DFT results

monoclinic AlB2N3 (space group No. 6), N-site S (site 4 of 6), 1-in-36 replacement / r2SCAN (remark: doubtful) / substitution energy: 4.72 eV
orthorhombic Sc4CuAg5 (space group No. 65) / r2SCAN / mean distance from Cu to its 14 nearest neighbours: 3.105 Å
monoclinic Al6PAs5 (space group No. 5), (100) slab, 12.0-Å-thick slab / HISS / computed band gap: 2.02 eV
cubic MgTiIrGa (space group No. 216), (110) slab, 19.7-Å-thick slab / PBEsol / surface energy: 1.81 J/m²
cubic RuPdZnGa (space group No. 216) / PBEsol / bulk modulus: 199 GPa
tetragonal Rb2KTeH (space group No. 123), Te-site As, 1-in-8 replacement / HSE06 / lattice constant a: 5.602 Å / lattice constant c: 5.420 Å / mean distance from the doped site to its 12 nearest neighbours: 3.899 Å / change in volume per atom: -0.341 %
Pb2GeBr6 (space group P-31m), sheet, 2 layers / HSE06 / computed band gap: 3.24 eV
rhombohedral MgZn4O5 (space group No. 160) / MS2 / computed widest gap near the Fermi level: 0.974 eV / computed gap between filled and empty levels: 0.974 eV [measured: Zn0.8Mg0.2O (alloy, wurtzite, P63mc): optical gap = 3.75 eV (film, 300 K, nominal composition, Mg fraction 0.1725 by EDX, Tauc plot of absorption)]
orthorhombic Cu2SnSSe2 (space group No. 36), (110) slab, 5.9-Å-thick slab / r2SCAN / mean distance to the nearest neighbour: 2.315 Å / distance between the film's outermost nuclei: 4.485 Å / shortest distance between two atoms: 2.209 Å
rhombohedral SrAuAg2 (space group No. 160) / r2SCAN / formation energy: -0.37 eV per atom
InAl2As3 (space group Pmn21) / MS0 / computed band gap: 1.34 eV
orthorhombic FrAgS (space group No. 63) / HSE06 / mean electron effective mass: 0.37 electron masses